Simulation summary

Formula; Symmetry; System; Theory; Remark; Result
ordered Sn0.125Ge0.875; Amm2; arsenic atom occupying a germanium lattice site (As_Ge) (site 2 of 5), 14.3% As; DFT-PBE; -; electronic DOS in a window of about ±0.4 eV centered on the Fermi energy 0.251 states/eV per atom
ordered FeTe0.5Se0.5; R-3m; (11-20) face, 3.6 Å film; PET-OMat-S (machine-learned potential); -; E_surf 0.13 J/m²
As1 Ga2 In2 P3; Cm; -; DFT-PBEsol; -; atomic volume 23.2 Å^3/atom
Hf1 N3 Ti1 Zr1; P3m1; molybdenum atom occupying a hafnium lattice site (Mo_Hf), 1 in 4; DFT-r2SCAN; -; electronic DOS in a window of about ±0.4 eV centered on the Fermi energy 0.357 states/eV per atom
Al1 Ga2 P3; P3m1; neutral gallium-site vacancy (V_Ga) (site 1 of 2), 24-atom cell; DFT-PBE; doubtful: the moment doesn't fit the electron count, so bands are partly filled on this k-mesh; "total magnetic moment per cell 0.826 Bohr magnetons; highest spin magnetic moment among all atomic sites 0.177 Bohr magnetons"
ordered Hf0.5Zr0.5N; P4/mmm; neutral nitrogen-site vacancy (V_N) (next to 4 Hf and 2 Zr), under +1% of biaxial strain in the (001) plane, 32-atom cell, from the pure elements; DFT-PBEsol; doubtful; formation enthalpy 3.37 eV
C15 CsBi2; -; -; DFT-PBE; doubtful; electronic DOS in a window of about ±0.4 eV centered on the Fermi energy 0.372 states/eV per atom
Mo3 N4 Ta3; P4mm; -; DFT-PBEsol; -; ΔH_f -0.90 eV per atom
delta-WN; P-6m2; oxygen atom occupying a nitrogen lattice site (O_N), under +0.8% of biaxial strain in the (0001) plane, 5.56% O; DFT-PBEsol; -; electronic DOS in a window of about ±0.4 eV centered on the Fermi energy 0.447 states/eV per atom
Ga2 In1 P3; Cmc21; -; HSE06@PBE; -; calculated band gap 1.94 eV
Ga3 Nb1; I4/mmm; (100) face, 5.7 Å film; PET-OMAD-S (machine-learned potential); -; E_surf 1.62 J/m²
Co1 Si1 V1; Pnma; (100) face, 8.8 Å film; DFT-PBEsol; -; electronic DOS in a window of about ±0.2 eV centered on the Fermi energy 0.794 states/eV per atom
CdI2-type IrTe2; -; -; PBE+D3(BJ); -; electronic DOS in a window of about ±0.4 eV centered on the Fermi energy 0.520 states/eV per atom
Al1 C2 Nb2 Ti1; P3m1; -; vdW-DF-cx; -; electronic DOS in a window of about ±0.4 eV centered on the Fermi energy 0.339 states/eV per atom
Mn1 Na5 O4; Pmn21; -; DFT-PBE; -; highest spin magnetic moment among all atomic sites 2.954 Bohr magnetons
ordered Si0.5Ge0.5; Imm2; (010) face, 17.8 Å film, hydrogen-capped; DFT-PBE; -; "centre-to-centre vertical distance between the film's highest and lowest atoms other than hydrogen 15.84 Å; shortest distance between non-H atoms 2.360 Å"